Sc₅PTe₅ (C2/m, no. 12) by r2SCAN+rVV10 -> ΔH_f -1.5 eV/atom